Calculated properties

RPBE//rev-vdW-DF2 run on OH on Al/Rh-terminated RhAl(110) with 6.9 preadsorbed Al(CH3) per nm², surface cell area 1.01 nm² (remark: the same calculation in rev-vdW-DF2 missed its lab check on clean surfaces; the surface itself rearranges; the layer rearranges into a higher form than its reference, and a lower one may exist; an adsorbed state may be short-lived) finished: reaction energy of formation from gaseous H2O and gaseous H2 = 0.42 eV, shift in adsorption energy vs. the clean surface (positive if weaker) = 0.60 eV
r2SCAN+rVV10 run on Bi_3 cluster supported on a MoSe2 monolayer, before reaction with the surface (remark: this method missed its lab check) finished: relative energy of the upright or heaped isomer with respect to the flat-lying isomer = 1.03 eV
HSE06-D3(BJ) on r2SCAN+rVV10 geometries run on one H2 molecule on suspended monolayer 1H-MoS2 with a vacancy of one Mo atom and all six S atoms bonded to it (remark: r2SCAN+rVV10 missed its lab check on the few such cases measured; the empty opening is metastable; one such state, which may not be the lowest) finished: dissociative chemisorption energy relative to the free gas molecule = -2.50 eV
rev-vdW-DF2 run on O in-diffusion saddle point for the Si termination of TaSi2(10-12), O overlayer of 9.8 nm⁻² (10/cell), least-bound adatom between its lowest-energy sites at depth ≤ 2.15 Å and at 2.15–4.3 Å, the rest remaining on the surface (remark: the saddle leads to a state with a displaced host atom) finished: height of the oxygen atom over the uppermost atoms of the pristine surface = -2.21 angstrom, minimum O–Si interatomic distance = 1.74 angstrom, minimum O–Ta interatomic distance = 2.01 angstrom, shortest distance from this oxygen atom to another oxygen atom of the layer = 2.82 angstrom, O Bader charge = -1.39 e